Calculated properties

- rhodium (111) surface with adsorbed NH3, lateral cell area: 1.01 nm²: optB88-vdW//rev-vdW-DF2 average E_ads at 1.0 adsorbates/nm², negative for exothermic adsorption -1.13 eV, average E_ads at 2.0 adsorbates/nm², negative for exothermic adsorption -1.04 eV, average E_ads at 3.0 adsorbates/nm², negative for exothermic adsorption -0.97 eV, average E_ads at 4.0 adsorbates/nm², negative for exothermic adsorption -0.91 eV, average E_ads at 5.0 adsorbates/nm², negative for exothermic adsorption -0.78 eV, average E_ads at 6.0 adsorbates/nm², negative for exothermic adsorption -0.70 eV